Computed values

Crystal  Case  Theory  Remark  Ga 1s XPS binding energy shift (initial-state approximation) referenced to the mean of all Ga sites in the defect-free film [eV]  Ga 1s BE shift (initial state only, same atom, defective minus pristine) [eV]
amorphous InGaZnO4 with a low mass density of 4.75 g cm⁻³  Ga atom (bonded to 4 O; 3.87 Å from the defect) at interstitial H (charge -1; as H on metal; nearest metals Ga at 1.7 Å, Zn at 1.7 Å, Zn at 3.4 Å, In at 3.6 Å and Zn at 3.6 Å)  r²SCAN  not checked against measurements; a learned potential made the glass; usually not the lowest form at this charge; without the cell's charged background, about 0.2 eV higher per unit of positive charge; with the core hole its sign may differ  0.02  -0.27
amorphous Ga2O3  Ga atom (bonded to 4 O; 2.46 Å from the defect) at interstitial H (charge -1; as H on metal; nearest metals Ga at 1.6 Å, Ga at 2.2 Å, Ga at 2.5 Å, Ga at 2.6 Å and Ga at 3.2 Å)  r²SCAN  not checked against measurements; a learned potential made the glass; usually not the lowest form at this charge; includes a lasting rearrangement of the glass; without the cell's charged background, about 0.2 eV higher per unit of positive charge; with the core hole its sign may differ  -0.06  -0.13